Relaxed structures from a DFT study of Si2H6 adsorbed on Si-terminated TaSi2(10-12) precovered with 7.9 CH3O per nm²

They can include metastable forms and reference structures, such as a clean host or a free molecule. Learned potentials proposed many of the starting structures, and made any amorphous part.

A slab (C12H36O12Si60Ta27), relaxed in rev-vdW-DF2 with the first 45 atoms held:
147
Lattice="14.3049 0 0 -4.6427 10.6756 0 0 0 27.5" pbc="T T F"
Si 10.787 1.638 6
Si 6.519 2.264 6.038
Si -0.298 5.197 6
Si 9.74 5.822 6.038
Si 2.923 8.755 6
Si -1.344 9.381 6.038
Si 13.721 0.529 6.488
Si 2.636 4.087 6.488
Si 5.857 7.646 6.488
Ta 8.317 0.564 6.88
Si 4.068 1.101 6.86
Ta 11.538 4.123 6.88
Si 7.289 4.66 6.86
Ta 0.454 7.681 6.88
Si 10.509 8.218 6.86
Ta 0.257 3.004 7.31
Ta 3.478 6.563 7.31
Ta 6.698 10.121 7.31
Ta 1.67 0.107 7.74
Ta 4.891 3.665 7.74
Ta 8.112 7.224 7.74
Si 9.069 3.049 7.759
Si -2.015 6.607 7.759
Si 1.205 10.166 7.759
Si 12.182 1.921 8.132
Si 1.098 5.48 8.132
Si 4.319 9.038 8.132
Si 6.761 2.045 8.581
Si 2.493 2.671 8.62
Si 9.981 5.604 8.581
Si 5.714 6.229 8.62
Si -1.103 9.162 8.581
Si 8.935 9.788 8.62
Si 9.695 0.936 9.069
Si -1.389 4.494 9.069
Si 1.831 8.053 9.069
Si 0.042 1.508 9.442
Si 3.263 5.067 9.442
Si 6.483 8.625 9.442
Ta 4.291 0.971 9.461
Ta 7.512 4.53 9.461
Ta 10.733 8.088 9.461
Ta 10.536 3.411 9.891
Ta -0.548 6.97 9.891
Ta 2.672 10.528 9.891
Si 5.038 3.434 10.305
Ta 0.861 4.054 10.314
Ta 4.06 7.636 10.294
Si -2.826 10.56 10.329
Ta 11.958 0.55 10.369
Si 8.292 7.043 10.356
Si 8.123 2.332 10.669
Si 11.385 5.853 10.725
Si 0.32 9.439 10.777
Si 2.719 2.435 11.204
Si 12.791 3.099 11.177
Si 5.921 6.045 11.226
Si 1.679 6.657 11.169
Si 9.21 9.576 11.171
Si 4.942 10.188 11.156
Si 5.666 1.396 11.648
Si -2.119 8.454 11.658
Si 8.876 4.954 11.769
Ta 0.296 1.352 12.01
Si 10.217 1.854 12.011
Ta 3.515 4.968 11.962
Si -0.771 5.519 12.124
Ta 6.701 8.515 12.056
Si 2.489 9.015 12.127
Ta 3.384 0.257 12.424
Ta 6.501 3.845 12.393
Ta 9.837 7.39 12.514
Ta 7.867 0.817 12.774
Si 1.213 4.211 12.837
Ta 11.118 4.302 12.914
Si 4.268 7.424 12.891
Ta 0.103 8.029 12.999
Si 12.27 1.78 13.148
Si 4.165 2.715 13.187
Si -3.564 9.813 13.279
Si 8.73 3.082 13.447
Si 7.379 6.426 13.354
Si 8.249 9.967 13.634
O 0.77 2.788 13.713
Si -2.304 6.751 13.69
Si 5.005 9.823 13.745
Si 2.057 6.37 13.765
O 6.463 5.223 14.248
O 8.788 6.621 14.383
Si 4.936 0.099 14.507
O 6.581 0.751 14.611
O 9.754 3.786 14.669
O 11.928 5.305 14.746
O -1.267 7.613 14.738
O 0.773 9.153 14.821
H 1.796 1.648 15.094
C 1.085 2.486 15.079
H -0.318 5.215 15.18
H 3.832 4.585 15.344
O 8.071 9.882 15.314
O 2.187 5.864 15.396
O 5.017 9.643 15.427
H 10.463 2.055 15.629
H 0.155 2.194 15.586
H 1.518 3.372 15.564
H -1.297 3.775 15.615
C 6.628 4.832 15.611
C -1.285 4.873 15.578
H 5.975 7.8 15.589
H 2.706 8.946 15.579
H 7.317 2.241 15.841
H 5.957 3.983 15.799
H 7.668 4.532 15.811
C 9.066 6.916 15.753
H 9.741 7.782 15.789
C 7.175 1.151 15.861
H 3.864 2.426 15.883
C 10.128 3.078 15.868
C 1.662 8.802 15.898
H -1.945 9.202 15.905
H 8.145 0.649 15.968
C 3.37 5.357 15.986
C -1.604 8.163 16.021
H -4.337 10.397 16.027
O 4.378 0.41 16.077
H 4.109 6.163 16.135
H 9.555 6.042 16.214
H 1.498 7.752 16.159
C 5.536 8.593 16.22
H 6.355 5.668 16.275
H 8.143 7.169 16.293
C 8.903 10.392 16.329
H 10.933 3.638 16.355
H 9.261 3.033 16.544
H -2.4 7.55 16.469
H 13.248 0.747 16.598
C 3.998 1.641 16.649
H -1.422 5.288 16.591
H 6.52 0.881 16.699
H -0.717 8.14 16.666
H 4.72 8.162 16.828
H 1.439 9.445 16.761
H 6.318 8.983 16.889
H 3.118 4.918 16.966
H 3.046 1.516 17.195
H 8.796 9.76 17.228
H 4.762 1.989 17.37
